## Si1−xGex (x = 0.8125)/Si1−xGex (x = 0.0625), pseudomorphic on Si0.5Ge0.5(001)
HSE06 + SOC results
CBM of Si0.9375Ge0.0625 relative to Si0.1875Ge0.8125: -0.564 eV
VBM of Si0.1875Ge0.8125 relative to Si0.9375Ge0.0625: 0.561 eV
theoretical Eg(Si0.1875Ge0.8125): 0.812 eV
theoretical Eg(Si0.9375Ge0.0625): 0.809 eV